DFT results

1. gaseous TaHCl, name: chlorohydridotantalum: PBE0-D3(BJ)//ωB97X-D3(BJ) (remark: not checked against measurements; a ground state's spin is unsure) vertical IP 7.80 eV, adiabatic IE 7.48 eV, vertical first electron affinity 1.09 eV, adiabatic electron affinity (AEA) 1.17 eV, negative-ion vertical detachment energy 1.41 eV
2. gaseous Al(NCO)3, name: tris(isocyanato)aluminium: ωB97M-V//ωB97X-D3(BJ) (remark: not checked against measurements) vertical IP 11.13 eV, adiabatic IE 10.87 eV, vertical first electron affinity 0.01 eV, adiabatic electron affinity (AEA) 1.32 eV, negative-ion vertical detachment energy 2.69 eV
3. gaseous ZnF(OH), name: fluoro(hydroxo)zinc: ωB97M-V//ωB97X-D3(BJ) (remark: not checked against measurements) vertical IP 11.65 eV, adiabatic IE 11.36 eV, vertical first electron affinity 0.00 eV, adiabatic electron affinity (AEA) 0.52 eV, negative-ion vertical detachment energy 1.88 eV
4. gaseous HfPh(OMe)3, name: trimethoxo(phenyl)hafnium: B2GP-PLYP-D3(BJ)//ωB97X-D3(BJ) (remark: not checked against measurements) vertical IP 8.59 eV, adiabatic IP (cation undergoes rearrangement) 7.81 eV
5. gaseous SiCl(NH2)3, name: triaminochlorosilane: B2GP-PLYP-D3(BJ)//ωB97X-D3(BJ) (remark: not checked against measurements) vertical IP 9.49 eV, adiabatic IE 8.94 eV
6. gaseous SiH3(NHtBu), name: (tert-butylamino)silane: PBE0-D3(BJ)//ωB97X-D3(BJ) (remark: not checked against measurements) vertical IP 8.58 eV, adiabatic IE 8.16 eV
7. gaseous SnCl(NH2)3, name: triamidochlorotin: B2GP-PLYP-D3(BJ)//ωB97X-D3(BJ) (remark: not checked against measurements) vertical IP 9.96 eV, adiabatic IE 8.83 eV, adiabatic electron affinity (AEA) 0.80 eV, negative-ion vertical detachment energy 2.29 eV
8. gaseous Ta(NtBu)(NMe2)3, name: (tert-butylimido)tris(dimethylamido)tantalum: r²SCAN-D4//ωB97X-D3(BJ) (remark: not checked against measurements) vertical IP 6.69 eV, adiabatic IE 6.63 eV
9. gaseous AsH2(NEt2), name: (diethylamino)arsine: r²SCAN-D4//ωB97X-D3(BJ) (remark: not checked against measurements) vertical IP 7.98 eV
10. gaseous Ti(iPr)(OMe)3, name: isopropyltrimethoxotitanium: r²SCAN-D4//ωB97X-D3(BJ) (remark: not checked against measurements) vertical IP 7.76 eV, adiabatic IE 6.99 eV, adiabatic electron affinity (AEA) -0.01 eV, negative-ion vertical detachment energy 0.67 eV
11. gaseous AsMe2Ph, name: dimethyl(phenyl)arsine: r²SCAN-D4//ωB97X-D3(BJ) (remark: not checked against measurements) vertical IP 8.38 eV, adiabatic IE 7.51 eV
12. gaseous YCl3, name: yttrium trichloride: ωB97M-V//ωB97X-D3(BJ) (remark: not checked against measurements) vertical IP 11.57 eV, adiabatic IE 10.60 eV, vertical first electron affinity 1.32 eV, adiabatic electron affinity (AEA) 1.45 eV, negative-ion vertical detachment energy 1.61 eV